Simulation summary

ordered MoSe0.5Te1.5 (P3m1, trigonal) was studied in GW (G0W0 from PBE), where its computed smallest direct gap equals 1.188 eV.
MgPdF4 (Cmmm, orthorhombic) (+2% (010) biaxial strain) was studied in GGA-PBE, where its lattice constant a equals 6.878 Å, its lattice constant b equals 6.662 Å, its lattice constant c equals 3.450 Å, its density equals 4.343 g/cm³, its mean distance to the nearest neighbour equals 2.060 Å and its shortest distance from F to its first shell of neighbours equals 2.009 Å.